Calculated properties

crystal & space group & system & method & remark & result \\
\hline
Y4SiAs2Se & I-4m2 & Sb substituting for As (site 2 of 2), 1 in 8 & DFT-r2SCAN & - & density of electronic states g(E) within roughly 0.4 eV on either side of the Fermi level 0.157 states/eV per atom \\
Pt₂ZrSe₄Te₂ & P3m1, No. 156 & neutral missing Zr atom, 36-atom cell & r2SCAN+D3(BJ) & - & density of electronic states g(E) within roughly 0.4 eV on either side of the Fermi level 0.203 states/eV per atom \\
CsCl-type ruthenium monosilicide & Pm3̄m, No. 221 & Rh incorporated on the Si sublattice, 1 in 16 & HSE12s & - & density of electronic states g(E) within roughly 0.4 eV on either side of the Fermi level 0.143 states/eV per atom \\
TaPt3S4Se4 & P3m1 & Br substituting for S (site 4 of 4), 1 in 12 & rVV10 & - & density of electronic states g(E) within roughly 0.4 eV on either side of the Fermi level 0.255 states/eV per atom \\
A15 trimolybdenum silicide & - & - & HLE17 & - & density of electronic states g(E) within roughly 0.4 eV on either side of the Fermi level 0.517 states/eV per atom \\
TaRe3S4Te4 & R3m & - & r2SCAN+D3(BJ)-ATM & - & density of electronic states g(E) within roughly 0.4 eV on either side of the Fermi level 0.395 states/eV per atom \\
InPd₅Se & P4/mmm, No. 123 & Br incorporated on the Se sublattice, 1 in 4 & DFT-PBEsol & - & density of electronic states g(E) within roughly 0.4 eV on either side of the Fermi level 0.448 states/eV per atom \\
Ga₃Pt₂ & C2/m, No. 12 & - & DFT-PBEsol & - & density of electronic states g(E) within roughly 0.4 eV on either side of the Fermi level 0.238 states/eV per atom \\
W₂TiZrSi₈ & C222, No. 21 & neutral Zr-on-W antisite defect, 24-atom cell & MS2 & - & density of electronic states g(E) within roughly 0.4 eV on either side of the Fermi level 0.303 states/eV per atom \\
L21 InAu₂Dy & - & Lu incorporated on the Dy sublattice, 1 in 8 & DFT-PBEsol & doubtful: the run may have ended in a false, metastable or unconverged electronic or spin state & density of electronic states g(E) within roughly 0.4 eV on either side of the Fermi level 1.490 states/eV per atom; spin polarization around the Fermi energy -73.57 %; total spin moment per cell 33.38 Bohr magnetons \\
PtSeTe & P3̄m1, No. 164 & - & DFT (LDA) & - & density of electronic states g(E) within roughly 0.4 eV on either side of the Fermi level 0.357 states/eV per atom \\
Fe₂LaSi & R3m, No. 160 & - & r2SCAN+rVV10 & - & density of electronic states g(E) within roughly 0.4 eV on either side of the Fermi level 0.738 states/eV per atom; spin polarization around the Fermi energy -28.13 %; highest spin moment of any atom 2.492 Bohr magnetons \\
Ni₅Co₄Mn₃ & Amm2, No. 38 & neutral Mn-on-Co antisite defect (next to 2 Co, 4 Mn and 6 Ni), 24-atom cell & DFT-PBEsol & doubtful & density of electronic states g(E) within roughly 0.4 eV on either side of the Fermi level 1.291 states/eV per atom; spin polarization around the Fermi energy 25.70 %; total spin moment per cell 20.61 Bohr magnetons; highest spin moment of any atom 2.567 Bohr magnetons \\
Nb₃C₂ & R3̄c, No. 167 & neutral missing Nb atom, 40-atom cell & r2SCAN+SOC & - & density of electronic states g(E) within roughly 0.4 eV on either side of the Fermi level 0.398 states/eV per atom \\
AgPtMo₅Nb & Pmm2, No. 25 & - & DFT-r2SCAN & - & density of electronic states g(E) within roughly 0.4 eV on either side of the Fermi level 0.965 states/eV per atom \\
PdCoO₃ & R3̄, No. 148 & - & SCAN & - & density of electronic states g(E) within roughly 0.4 eV on either side of the Fermi level 0.696 states/eV per atom \\